First-principles data

## ordered Mg0.75Hg0.25O (Cmmm), -2.25% isotropic strain within the (100) plane
PET-OMAD-S (machine-learned potential) results
strain energy E_s: 8.498 meV per atom
mean in-plane stress σ_∥ (positive = tensile): -5.649 GPa

## BiNb2Ge2Sb (P4mm), +1.6% (100) biaxial strain, out-of-plane dimension fixed
PET-MAD-S 1.6 (machine-learned potential) results
strain energy E_s: 7.767 meV per atom
mean in-plane stress σ_∥ (positive = tensile): 3.739 GPa

## Cu2O (Pn-3m), +0.75% uniaxial strain along [001]
PBE results
strain energy E_s: 0.012 meV per atom
uniaxial stress σ (positive in tension): 0.185 GPa

## GeSi2 (P-3m1), +2.4% biaxial strain in the (0001) plane
PBEsol results
strain energy E_s: 14.48 meV per atom
mean in-plane stress σ_∥ (positive = tensile): 4.467 GPa

## Pb2GeS3 (P-3m1), -1.2% isotropic strain within the (0001) plane
PBEsol results
strain energy E_s: 1.949 meV per atom
mean in-plane stress σ_∥ (positive = tensile): -1.098 GPa

## SnGeSi2O8 (P2/m), +1.5% isotropic strain within the (001) plane
SevenNet-l3i5 (machine-learned potential) results
strain energy E_s: 5.091 meV per atom
mean in-plane stress σ_∥ (positive = tensile): 5.745 GPa

## Fe3Co3Mg2C2 (P4mm), +1% [110] uniaxial strain
SevenNet-0 (machine-learned potential) results
strain energy E_s: 0.488 meV per atom
uniaxial stress σ (positive in tension): 1.417 GPa

## orthorhombic platinum silicide, +0.5% [100] uniaxial strain
MACE-MPA-0 (machine-learned potential) results
strain energy E_s: 0.225 meV per atom
uniaxial stress σ (positive in tension): 0.933 GPa

## KNbO3 (potassium niobium oxide) (Pm-3m), +2% isotropic strain within the (001) plane
PBE results
strain energy E_s: 13.08 meV per atom
mean in-plane stress σ_∥ (positive = tensile): 7.638 GPa

## ordered Hf0.5Ti0.5Si (P2_1/m), +2% isotropic strain within the (100) plane
MACE-MPA-0 (machine-learned potential) results
strain energy E_s: 13.04 meV per atom
mean in-plane stress σ_∥ (positive = tensile): 6.272 GPa

## Ta2O5 (tantala) (Pmmn), +1% isotropic strain within the (100) plane
CHGNet 0.3.0+D3(BJ) (machine-learned potential) results
strain energy E_s: 2.859 meV per atom
mean in-plane stress σ_∥ (positive = tensile): 2.936 GPa

## Ga4Al3P7 (R3m), +2% isotropic strain within the (0001) plane
PET-OMat-S (machine-learned potential) results
strain energy E_s: 9.089 meV per atom
mean in-plane stress σ_∥ (positive = tensile): 3.376 GPa

## ordered W0.5Mo0.5 (Imma), -1.2% [010] uniaxial strain
PET-MAD-S 1.6 (machine-learned potential) results
strain energy E_s: 1.939 meV per atom
uniaxial stress σ (positive in tension): -3.259 GPa

## NbWS3Se (P3m1), -1.2% isotropic strain within the (0001) plane
GFN1-xTB (tight binding) results
strain energy E_s: 2.673 meV per atom
mean in-plane stress σ_∥ (positive = tensile): -2.284 GPa

## ordered In0.5Ga0.5P (Cm), +0.75% [100] uniaxial strain
GFN1-xTB (tight binding) results
strain energy E_s: 0.365 meV per atom
uniaxial stress σ (positive in tension): 0.660 GPa

## HfO2 (hafnia) (Pca2_1), +3% (001) biaxial strain, out-of-plane dimension fixed
PBE results
strain energy E_s: 25.47 meV per atom
mean in-plane stress σ_∥ (positive = tensile): 9.563 GPa